First-principles data

When Rb₂SrI₂Cl₂ (I4/mmm) is calculated with r²SCAN shifted to the HSE06 gap+SOC, the long-wavelength refractive index is 1.70, the ε_∞ is 2.88, the n at 589 nm is 1.73, the double refraction at long wavelengths is 0.032, the birefringence (λ = 589 nm) is 0.037 and the Abbe coefficient is 29.

When C₁₅H₁₂FN₃O₂ (P1̄) is calculated with r²SCAN+rVV10 shifted to the HSE06 gap, the long-wavelength refractive index is 1.80, the ε_∞ is 3.24, the n at 589 nm is 1.87, the double refraction at long wavelengths is 0.368, the birefringence (λ = 589 nm) is 0.433 and the Abbe coefficient is 15.

When Rb3Pm3ZrS8 (R-3m) is calculated with r²SCAN+rVV10 shifted to the HSE06 gap, the long-wavelength refractive index is 2.21, the ε_∞ is 4.88, the n at 589 nm is 2.35, the double refraction at long wavelengths is 0.157, the birefringence (λ = 589 nm) is 0.210 and the direct absorption edge (α = 1 μm⁻¹) is 3.12 eV.

When C₃H₃O₃N₃ (C2/c) is calculated with r²SCAN+rVV10 shifted to the HSE06 gap, the long-wavelength refractive index is 1.67, the ε_∞ is 2.77, the n at 589 nm is 1.69, the double refraction at long wavelengths is 0.395, the birefringence (λ = 589 nm) is 0.417 and the Abbe coefficient is 44.

When RbBiBr₄ (C2/c) is calculated with r²SCAN shifted to the HSE06 gap+SOC, the long-wavelength refractive index is 2.03, the ε_∞ is 4.12, the n at 589 nm is 2.18, the double refraction at long wavelengths is 0.048, the birefringence (λ = 589 nm) is 0.047 and the Abbe coefficient is 7.4.

We ran r²SCAN shifted to the HSE06 gap+SOC on LaAuO₂ (P6₃/mmc) and found that its long-wavelength refractive index is 2.16, its ε_∞ is 4.67, its n at 589 nm is 2.25, its double refraction at long wavelengths is 0.064, its birefringence (λ = 589 nm) is 0.098 and its Abbe coefficient is 16.

When NaEuCu₂F₈ (I422) is calculated with r²SCAN shifted to the HSE06 gap, the long-wavelength refractive index is 1.54, the ε_∞ is 2.37, the n at 589 nm is 1.56, the double refraction at long wavelengths is 0.039, the birefringence (λ = 589 nm) is 0.045 and the Abbe coefficient is 32.

We ran r²SCAN shifted to the HSE06 gap on LiRa₂AmO₆ (Fm3̄m) and found that its long-wavelength refractive index is 2.17, its ε_∞ is 4.73, its n at 589 nm is 2.38, its direct absorption edge (α = 1 μm⁻¹) is 2.17 eV, its theoretical optical absorption onset relative to E_g is 0.08 eV and its direct absorption edge (α = 10 μm⁻¹) is 2.38 eV.

When RbSrZnCl₅ (C2/c) is calculated with r²SCAN+rVV10 shifted to the HSE06 gap, the long-wavelength refractive index is 1.61, the ε_∞ is 2.60, the n at 589 nm is 1.63, the double refraction at long wavelengths is 0.016, the birefringence (λ = 589 nm) is 0.016 and the Abbe coefficient is 47.

When NaZrBr₄ (P2/m) is calculated with r²SCAN+rVV10 shifted to the HSE06 gap, the long-wavelength refractive index is 2.07, the ε_∞ is 4.30, the n at 589 nm is 2.34, the double refraction at long wavelengths is 0.375, the birefringence (λ = 589 nm) is 1.063 and the direct absorption edge (α = 1 μm⁻¹) is 1.59 eV.

We ran r²SCAN+rVV10 shifted to the HSE06 gap on C18H16BrN (P-1) and found that its long-wavelength refractive index is 1.82, its ε_∞ is 3.30, its n at 589 nm is 1.87, its double refraction at long wavelengths is 0.328, its birefringence (λ = 589 nm) is 0.373 and its Abbe coefficient is 23.

We ran r²SCAN shifted to the HSE06 gap on La3AuSnS7 (P63) and found that its long-wavelength refractive index is 2.61, its ε_∞ is 6.81, its n at 589 nm is 2.79, its double refraction at long wavelengths is 0.069, its birefringence (λ = 589 nm) is 0.080 and its Abbe coefficient is 11.

When Li₄HgAs₂ (R3̄m) is calculated with r²SCAN shifted to the HSE06 gap, the long-wavelength refractive index is 2.64, the ε_∞ is 6.99, the n at 589 nm is 3.08, the double refraction at long wavelengths is 1.026, the birefringence (λ = 589 nm) is 1.639 and the direct absorption edge (α = 1 μm⁻¹) is 2.08 eV.

When PdC₆N₂H₁₈Cl₂ (C2/m) is calculated with r²SCAN+rVV10 shifted to the HSE06 gap, the long-wavelength refractive index is 1.67, the ε_∞ is 2.79, the n at 589 nm is 1.70, the double refraction at long wavelengths is 0.109, the birefringence (λ = 589 nm) is 0.125 and the Abbe coefficient is 38.

We ran r²SCAN+rVV10 shifted to the HSE06 gap on C₃H₁₁N₆O₃PS₂ (P1̄) and found that its long-wavelength refractive index is 1.76, its ε_∞ is 3.10, its n at 589 nm is 1.79, its double refraction at long wavelengths is 0.159, its birefringence (λ = 589 nm) is 0.166 and its Abbe coefficient is 34.

We ran r²SCAN+rVV10 shifted to the HSE06 gap on C₄H₇LiO₂ (P2₁/c) and found that its long-wavelength refractive index is 1.53, its ε_∞ is 2.33, its n at 589 nm is 1.54, its double refraction at long wavelengths is 0.078, its birefringence (λ = 589 nm) is 0.083 and its Abbe coefficient is 67.